formula  system  theory  remark  result
originally clean (10-10) surface of β-Si3N4 after replacement of 2 N with 3 O per site at a site density of 1.5 nm⁻²  reaction 2 N(surface) + 3/2 O2(g) → 3 O(surface) + N2(g), A = 1.32 nm² per surface cell  RPBE//r²SCAN+rVV10  not checked against measurements; a rebuilt layer, which a real surface needn't reach  mean ΔE_rxn from zero up to this coverage -12.19 eV
decomposition of Si2H6* to SiH3SiH2* + H* over silicon-terminated tetragonal MoSi2(112) with preadsorbed oxygen (12.1 atoms/nm²)  lateral cell area: 1.24 nm²  rev-vdW-DF2  this method missed its lab check on clean surfaces' barriers; the layer has a lower arrangement that the search missed; the surface itself rearranges; may include a further rebuilding of the surface; it binds differently on the clean surface  change in transition-state energy from the clean surface, with both energies relative to the gas 0.51 eV
substitutional Cl on the O site in amorphous In-Ga-O (In:Ga = 1:1)  mean over sites, Fermi level at the conduction band minimum, against ½Cl2 and ½O2  r2SCAN  a learned potential made the glass; not checked against measurements; some of its traps are shallow in r2SCAN, and may ionise in a larger cell  defect formation energy, q = -1 3.74 eV
low-density amorphous InGaZnO4 (5.53 g/cm³)  H atom (of a hydroxyl; nearest O at 0.973 and 1.96 Å; its O has Zn at 2.05 Å (which has 3 O), In at 2.14 Å (5 O)) at interstitial H (charge -1; as a hydroxyl; nearest metals Zn at 2.6 Å, In at 2.8 Å, Ga at 2.9 Å, Ga at 2.9 Å and In at 3.1 Å)  LAK on r²SCAN geometries  such values missed their lab check, which had only other elements; a learned potential made the glass; it may ionize in a larger cell; metals trap two of the electrons, and in HSE06 such forms are almost never as stable as charge +1  quadrupolar coupling C_Q(²H) 0.269 MHz; asymmetry parameter of the nuclear quadrupole interaction 0.03
La-doped rutile TiO2 with 2 La replacing Ti and 1 O vacancy per 12 formula units  minimum-energy configuration among those tried, relaxed to σ = 0, SG P1, ideal rutile axes a ≤ b, one domain, 0 K, constant strain  r²SCAN+rVV10 with PBEsol's Born charges and ε∞  this method missed its lab check; the rutile cell is probably only metastable; the rutile cell is partly reconstructed; the rutile cell can't hold a distortion that may lower it; the cell is polar, so this may be a frozen ferroelectric's response; undoped rutile TiO2 comes out much too soft  minimum principal static relative permittivity 39.0; principal static dielectric constant ε_2 (ε_1 ≤ ε_2 ≤ ε_3) 40.8; highest principal value of the static permittivity tensor 70.3
the reaction IrH(CO)3* → IrH(CO)2* + CO* on Ir(111)  -  RPBE//rev-vdW-DF2  this method puts whole depositions too far uphill  Δ_rE for separately adsorbed species -0.57 eV
gas-phase EI fragmentation MoHF + e⁻ → [MoF]⁺ + H + 2e⁻  -  r²SCAN-D4//ωB97X-D3(BJ)  not checked against measurements  thermodynamic threshold energy at 0 K 10.79 eV
reaction 3 Al(CH3CH(CH2)CH3)3(g) + Ti(C6H6)2(g) → Al3Ti(s) + 2 C6H6(g) + 9 CH3C(CH2)CH3(g) + 9/2 H2(g)  -  RPBE//rev-vdW-DF2  this method missed its lab check, putting depositions too far uphill  ΔE_rxn (electronic) 2.12 eV; Gibbs free energy of reaction at 200 °C and 1 bar partial pressure of each gas -7.09 eV; Gibbs free energy of reaction at 300 °C and 1 bar partial pressure of each gas -8.75 eV; Gibbs free energy of reaction at 400 °C and 1 bar partial pressure of each gas -10.40 eV